Simulation summary

Ta2Nb2PbSe (space group Pmma) by r2SCAN meta-GGA -> density 11.31 g/cm³, cohesive energy 5.93 eV/atom, states at Fermi level 0.493 per eV per atom
AsSeF (space group Pmn21) by HSE06 hybrid DFT -> calculated band gap 2.58 eV
Ga3AlSe6 (space group P2/m) by r2SCAN+rVV10 -> density 4.69 g/cm³, cohesive energy 3.55 eV/atom
Y8Co4PdSi4H3I7 (space group Cm) by r2SCAN meta-GGA -> calculated band gap 0.00 eV
RbNaAl2Se4 (space group C2) by r2SCAN+rVV10 -> density 3.40 g/cm³, energy above competing phases 60 meV/atom, cohesive energy 3.76 eV/atom
Mg8Hg4Ti8O11 (space group R-3m) by r2SCAN meta-GGA -> energy of formation -2.06 eV/atom
Na2BiCu4O8 (space group P2/c) by r2SCAN meta-GGA -> net moment 0.00 μB/atom
Ti5Ge3 (space group P63/mcm) by r2SCAN meta-GGA -> bulk modulus 139 GPa
Ru7IrO16 (space group Immm), (110) surface by r2SCAN meta-GGA -> surface energy 1.80 J/m2
CsYSe2 (space group R-3m) by HSE06 hybrid DFT -> calculated band gap 2.63 eV
Cs2Na2SnSi11As10P2 (space group Pm) by r2SCAN meta-GGA -> volume 27.8 Å³/atom
AgBiCu23As7S32 (space group Cm) by r2SCANh -> volume 18.5 Å³/atom
Fe8SnSe18 (space group P21/c) by r2SCAN+rVV10 -> energy of formation -0.31 eV/atom
Zn23Be2S24 (space group Cm) by r2SCAN meta-GGA -> electronic permittivity by r2SCAN 5.67
(0001)-oriented LiLuTe2 surface (space group P-3m1), another cut by r2SCAN meta-GGA (remark: may be polar) -> surface energy 0.84 J/m2
AgBiI4 (space group P2/c) by r2SCAN+D4 -> volume 38.6 Å³/atom